| formula | symmetry | system | functional | remark | result |
|---|---|---|---|---|---|
| monoclinic ordered Sr4Te0.5Se2.5 | C2/m | - | GGA-PBEsol | - | mean density of states in a window of roughly ±0.4 eV centred on E_F 0.297 states/eV per atom; ΔE_mix vs. R-3m Sr4Te3 and R-3m Sr4Se3 10.17 meV per atom |
| La2ZnCdSi2 | C2 | - | r2SCAN meta-GGA | - | mean density of states in a window of roughly ±0.4 eV centred on E_F 0.578 states/eV per atom |
| WP2 | C2/m | V substituting for W, 25% V | rSCAN | - | mean density of states in a window of roughly ±0.4 eV centred on E_F 0.361 states/eV per atom |
| Au7Al5 | C2/m | Hg substituting for Al (12-fold site), 1 in 15 | MS-B86bl | - | mean density of states in a window of roughly ±0.4 eV centred on E_F 0.276 states/eV per atom |
| MgLaIr2Ge2 | P-3m1 | Ba substituting for La, 1 in 6 | r2SCAN meta-GGA | - | mean density of states in a window of roughly ±0.4 eV centred on E_F 0.468 states/eV per atom |
| TiNb3 | P4/mmm | Sc substituting for Nb (next to 4 Nb and 4 Ti), 4.17% Sc | HSE06 hybrid DFT | - | mean density of states in a window of roughly ±0.4 eV centred on E_F 1.063 states/eV per atom |
| Nb3B2 | P4/mbm | Cd substituting for Nb (12-fold site), 1 in 18 | WC | - | mean density of states in a window of roughly ±0.4 eV centred on E_F 0.349 states/eV per atom |
| monoclinic ordered Sn0.5Ge6.5C | Cm | neutral C monovacancy (site 1 of 2), simulation box of 48 atoms | HISS | - | mean density of states in a window of roughly ±0.4 eV centred on E_F 0.133 states/eV per atom |
| trigonal Nb2W2Mo3C7 | P3m1 | P substituting for C (site 1 of 7), with 14.3% phosphorus | HSE06 hybrid DFT | - | mean density of states in a window of roughly ±0.4 eV centred on E_F 0.256 states/eV per atom |
| hexagonal Zr3InN2 | P6_3/mmc | P substituting for N, site fraction 1/12 | r2SCAN meta-GGA | - | mean density of states in a window of roughly ±0.4 eV centred on E_F 0.441 states/eV per atom |
| HfMnSi | Pnma | As substituting for Si, 25% As | MVS | - | mean density of states in a window of roughly ±0.4 eV centred on E_F 0.483 states/eV per atom; spin polarization near E_F -48.61 %; M_tot per cell 10.84 Bohr magnetons; maximum site-projected spin moment 2.990 Bohr magnetons |
| trigonal YPtNi | P31m | Pd substituting for Ni (next to 6 Pt and 3 Y), site fraction 1/9 | r2SCAN meta-GGA | - | mean density of states in a window of roughly ±0.4 eV centred on E_F 0.620 states/eV per atom |
| monoclinic Co2AgCu2Al5 | Cm | neutral Al monovacancy (6-fold site), simulation box of 30 atoms | GGA-PBEsol | doubtful: the average over energy may be far from the value at the Fermi level itself, and can even change the other way | mean density of states in a window of roughly ±0.4 eV centred on E_F 0.475 states/eV per atom |
| tetragonal Fe4Co3Pd | I4/mmm | - | r2SCAN meta-GGA | doubtful: it relaxed to a cell whose proportions differ from the given one's by over 8% | mean density of states in a window of roughly ±0.4 eV centred on E_F 0.682 states/eV per atom; spin polarization near E_F -61.92 %; maximum site-projected spin moment 3.171 Bohr magnetons |
| trigonal PtSeTe | P3m1 | neutral Se monovacancy (site 4 of 5), simulation box of 45 atoms | HSE06+D3(BJ) | - | mean density of states in a window of roughly ±0.4 eV centred on E_F 0.288 states/eV per atom |
| tetragonal Ti3Ta2Ru4Co | P4mm | - | HSE12s | - | mean density of states in a window of roughly ±0.4 eV centred on E_F 0.586 states/eV per atom |
| tetragonal La2Pt3MnSi4 | P-4m2 | - | HSE06 hybrid DFT | - | mean density of states in a window of roughly ±0.4 eV centred on E_F 0.342 states/eV per atom; spin polarization near E_F -1.15 %; maximum site-projected spin moment 4.212 Bohr magnetons |
| tetragonal FeAl3Si2 | I4cm | neutral Al monovacancy (9-fold site), simulation box of 24 atoms | GGA-PBEsol | - | mean density of states in a window of roughly ±0.4 eV centred on E_F 0.365 states/eV per atom |
| monoclinic Sr3YPd8 | Cm | neutral Sr monovacancy (next to 12 Pd, 3 Sr and 1 Y), simulation box of 36 atoms | EV93 | - | mean density of states in a window of roughly ±0.4 eV centred on E_F 0.491 states/eV per atom |
| tetragonal Ba2MgCu3As4 | P-4m2 | - | HSE06 hybrid DFT | - | mean density of states in a window of roughly ±0.4 eV centred on E_F 0.159 states/eV per atom |
| monoclinic MgPd4Sb | C2/m | - | TM | - | mean density of states in a window of roughly ±0.4 eV centred on E_F 0.393 states/eV per atom |
| monoclinic ZrCrTa2C4 | C2/m | - | r2SCAN meta-GGA | - | mean density of states in a window of roughly ±0.4 eV centred on E_F 0.199 states/eV per atom; spin polarization near E_F -23.46 %; maximum site-projected spin moment 2.434 Bohr magnetons |
| orthorhombic Nb2Pd4TlGa | Pmmm | - | r2SCAN meta-GGA | - | mean density of states in a window of roughly ±0.4 eV centred on E_F 0.644 states/eV per atom |
| PbTe2 | I4/mcm | - | rSCAN | - | mean density of states in a window of roughly ±0.4 eV centred on E_F 0.118 states/eV per atom |